Calculations on the reaction Si3H8* → SiH3SiH2SiH2* + H* on Si-terminated CoSi2(111) precovered with 2.7 Me-amd per nm² (1.49 nm² cell, Me-amd: N,N'-dimethylacetamidinate) with RPBE//rev-vdW-DF2 (remark: the layer has a lower arrangement that the search missed; the reactant is unbound in this method, so this means little) yield an energy barrier for the surface reaction from the adsorbed initial state of 1.65 eV.

Calculations on randomly distributed B interstitials in Al₃Sc (space group Pm3̄m) (2.9 defects per 100 lattice sites) with PBEsol yield a typical nearest-neighbor distance d(B–B) of 5.58 angstrom, a typical interatomic distance from boron to the closest scandium atom of 2.21 angstrom, a typical interatomic distance from boron to the closest aluminum atom of 2.08 angstrom, a typical nearest-neighbor distance d(Sc–Sc) of 4.06 angstrom, a typical interatomic distance from scandium to the closest aluminum atom of 2.86 angstrom and a typical nearest-neighbor distance d(Al–Al) of 2.86 angstrom.

With rev-vdW-DF2, we obtain for atomic H adsorbed on Ru(10-15) precovered with 3.0 O per nm² (1.35 nm² cell) a net adsorbate charge (Bader partitioning of the electron density) of -0.23 e, a work-function difference between the surface with and without the adsorbate of 0.07 eV and an ω_max of the adsorbate (harmonic) of 1382 cm^-1.

With RPBE//rev-vdW-DF2, we obtain for Ir(cyclo[CH₂CH₂CHCHCH₂CHCHCH])(ethylcyclopentadienyl)* → Ir(ethylcyclopentadienyl)* + cyclo[CH₂CH₂CHCHCH₂CHCHCH]* on the Ir(100) surface (remark: an adsorbate's ring lies on the surface, and has nearly left its metal; DFT didn't follow the whole path) an energy barrier for the surface reaction from the adsorbed initial state of 1.24 eV.

Calculations on the recoil ejection of H from the surface of initially bare Si(100), with buckled dimers (p(2×2)), then modified (added HCl: 1.7 per nm²) (kick along the outward normal to the H atom, which has 1 H-Si bond to the surface and lies 0.51 Å below the highest atom, 1.18 nm² cell at 0 K, one trajectory after a recoil of 3.706 eV) with r²SCAN molecular dynamics yield a magnetic moment from the spin density inside the H's atomic spheres at a simulation time of 2.14 fs of 0.00 Bohr magnetons, a magnetic moment from the spin density inside the H's atomic spheres at a simulation time of 4.94 fs of 0.00 Bohr magnetons, a magnetic moment from the spin density inside the H's atomic spheres at a simulation time of 9.17 fs of 0.32 Bohr magnetons and a magnetic moment from the spin density inside the H's atomic spheres at a simulation time of 15.19 fs of 0.36 Bohr magnetons.

With TASK, we obtain for H_i near the SiO₂/Al₀.₂₅Ga₀.₇₅N interfaces (polar faces of Al₀.₂₅Ga₀.₇₅N) (3.6 Å into amorphous SiO₂ from interface 1 (metal-polar Al₀.₂₅Ga₀.₇₅N(0001)/SiO₂), bonded to 1 O at charge +1 and to 1 Si at charge -1) (remark: one site in one model; the defect moves or rebonds away from this site; not converged with the cell's size; its depth differs with its charge; the same calculation in HSE06 missed its lab check) an Et − Ev (+1/-1), Al₀.₂₅Ga₀.₇₅N of 2.58 eV.

Calculations on adsorbed CH₂CHC → adsorbed CHCHC + adsorbed H on η2-CuAl(001) with Al/Cu termination, lattice axes labelled so that b < c < a with optB88-vdW//rev-vdW-DF2 (remark: not checked against measurements) yield a surface reaction energy ΔE, each adsorbate in its own cell of 0.49 eV.

Calculations on Be substituting for Ti in amorphous TiSi (avg. over sites) with PBEsol on r²SCAN geometries (remark: not checked against measurements; a learned potential made the glass; only 1 site gave a value; sites were chosen for an easy hop of the host's atom) yield a defect-pair binding energy with a neighbouring V_Ti (positive: attractive, negative: repulsive) of -0.47 eV and a relative activation energy for vacancy hopping vs Ti (barrier difference less binding) of -0.20 eV.

With DD-PBE0, we obtain for a-InGaZnO (In:Ga:Zn = 2:1:2) with one O atom replaced by F (O site with d(O–Zn) = 1.97 Å and d(O–In) = 2.04, 2.09 Å in the defect-free cell) (remark: a learned potential made the glass; not checked against measurements; one site in one model) a Fermi level, counted upwards from the conduction band minimum, at which the ion takes two electrons and parts into a neutral O vacancy and a distant ion (charge +1) of 0.59 eV.

Calculations on a Fe atom occupying a Si lattice site in RhSi (space group Pnma) (chemical potentials bounded by the elemental phases or spontaneous vacancy formation, competing compounds not considered) with RPBE on r²SCAN geometries (remark: not checked against measurements) yield a solution energy of Fe under Rh-rich conditions, relative to bulk Fe of 0.99 eV and a solution energy of Fe under Si-rich conditions, relative to bulk Fe of 2.57 eV.

Calculations on Na on Cu's site next to Zn on Cu's site in Cu2O (space group Pn-3m) (in its lowest form at each charge) with HSE06 (remark: not checked against measurements) yield a (0/-) charge transition level above the VBM of 1.83 eV, a pressure coefficient of the energy separation from the VBM up to the (0/-1) level of -9 meV/GPa and a pressure coefficient of the (0/-1) transition level relative to the conduction band, as depth below the CBM of 33 meV/GPa.

Calculations on the reaction GeH4(g) + H* → GeH3* + H2(g) (exchange with a surface group; the molecule's H atom bonds to the surface group's H atom, and the rest of the molecule stays on the surface) at a surface N adatom on H-terminated AlN(0001)-(2×2) with N adatoms (1.00 nm² simulation cell) with r²SCAN+rVV10 (remark: not checked against measurements; the product isn't quite the equation's) yield a reverse barrier from the adsorbed products of 0.26 eV.

Calculations on interstitial Pd in HfSiO4 (space group I41/amd) with HSE06 (remark: a lower state may be missing; this method missed its lab check on levels) yield an emission bandwidth at room temperature for electron capture by a center of charge +1 of 0.75 eV.

Calculations on the band of the scissor of NH2 bonded to N (one mode per cell) at the reacting site after the step O-MoCl4* + N2H4 → O-MoCl3(NHNH2)* + HCl (earlier: MoCl5 binds at O-H and loses Cl as HCl) on α-cristobalite SiO₂(101) slab bearing 4.9 single silanols (≡Si-OH) per square nanometer of surface (slab model with a cell area of 1.6 nm²) with PBEsol (remark: not checked against measurements; the product may have lower forms) yield an IR intensity per cell from the dynamic dipole normal to the surface of 4.9 km/mol.

Calculations on the homogeneous gas-phase protolytic reaction between W(CH₃)₆ and HBr producing W(CH₃)₅Br and CH₄ with ωB97X-D3(BJ) yield an entropy of activation at 298 K and 1 bar (singlet pathway, from separated reactants) of -167.7 J/(mol K) and a zero-point energy correction to the activation enthalpy from separated reactants (singlet pathway) of 9.9 kJ/mol.

With HSE06 on r²SCAN geometries, we obtain for a Ga atom (with a share of the trapped electrons; neighbours O at 1.85, 1.87 and 2.06 Å; nearest metal Ga at 2.47 Å; 1.79 Å from the defect) at an O vacancy holding one H (charge -1; as H on metal; the missing O was bonded to 1 In, 2 Ga and 1 Zn; nearest metals Ga at 1.6 Å, Ga at 1.8 Å, Zn at 2.5 Å, In at 2.8 Å and Ga at 3.3 Å) in amorphous 2:3:1 indium-gallium-zinc oxide (remark: such values missed their lab check; a learned potential made the glass; metals trap two of the electrons, and in HSE06 such forms are almost never as stable as charge +1) a ⁷¹Ga quadrupolar coupling constant C_Q of 36.3 MHz and a quadrupole asymmetry parameter η of 0.55.